DFT results

Task: estimate the PBE result for InGa7P5As3 [Cm] (-1% uniaxial strain along [010]).
Answer: longest distance from As to its first shell of neighbours 2.506 Å and mean transverse strain 0.218 %

Q: What does PBEsol give for As2 Li1 Na1 Se4 [Cm] (uniaxial strain ∥ [010]: -2%)?
A: The longest distance from As to its first shell of neighbours is 2.745 Å and the mean transverse strain is 0.618 %.

Task: estimate the PBE result for As3 B1 Ga2 [Imm2].
Answer: longest distance from As to its first shell of neighbours 2.491 Å

Task: estimate the PBE result for NaMnAsO4 [Pnma] (remark: not the ground state).
Answer: longest distance from As to its first shell of neighbours 1.731 Å

Q: What does PBE give for Ga4AsSb3 [Amm2] (+1% uniaxial strain along [010])?
A: The longest distance from As to its first shell of neighbours is 2.586 Å and the mean transverse strain is -0.221 %.

Q: What does PBE give for As1 P1 Sn1 Zn1 [I212121] (biaxially strained by -2% in the (001) plane)?
A: The longest distance from As to its first shell of neighbours is 2.625 Å and the strain normal to the (001) plane is 1.867 %.

Task: estimate the PBEsol result for Al3 As2 Ga3 N4 [Amm2] (under an applied pressure of 10 GPa).
Answer: longest distance from As to its first shell of neighbours 2.466 Å and change in volume -8.752 %

Q: What does PBE give for CoAs [Pnma]?
A: The longest distance from As to its first shell of neighbours is 2.506 Å.

Q: What does LDA give for As3 Ga2 In4 P3 [Cm] (biaxially strained by -3% in the (001) plane)?
A: The longest distance from As to its first shell of neighbours is 2.588 Å and the strain normal to the (001) plane is 2.224 %.

Task: estimate the PBEsol result for As1 Ga2 P1 [Cmm2] (uniaxial strain ∥ [100]: -3%).
Answer: longest distance from As to its first shell of neighbours 2.443 Å and mean transverse strain 0.686 %

Q: What does r2SCAN give for B3PAs2 [Imm2] (+1.6% biaxial strain in the (100) plane)?
A: The longest distance from As to its first shell of neighbours is 2.107 Å and the strain normal to the (100) plane is -0.366 %.

Q: What does PBE give for As1 Nb6 P5 [C2] (uniaxial strain ∥ [100]: +1%)?
A: The longest distance from As to its first shell of neighbours is 2.604 Å and the mean transverse strain is -0.222 %.

Q: What does PBEsol give for As1 Cu1 F4 [Cmmm] (under an applied pressure of 6 GPa)?
A: The longest distance from As to its first shell of neighbours is 2.137 Å and the change in volume is -6.601 %.

Q: What does r2SCAN give for Al2 As5 In4 Sb1 [Cm] (biaxially strained by -1% in the (100) plane)?
A: The longest distance from As to its first shell of neighbours is 2.665 Å and the strain normal to the (100) plane is 0.665 %.

Task: estimate the PBEsol result for As3 Bi1 Cu4 S4 [Pm] (biaxially strained by -1.6% in the (001) plane).
Answer: longest distance from As to its first shell of neighbours 2.517 Å and strain normal to the (001) plane 1.596 %

Q: What does PBEsol give for As1 Ga4 P1 Sb2 [Cm] (biaxially strained by +0.8% in the (001) plane)?
A: The longest distance from As to its first shell of neighbours is 2.486 Å and the strain normal to the (001) plane is -0.588 %.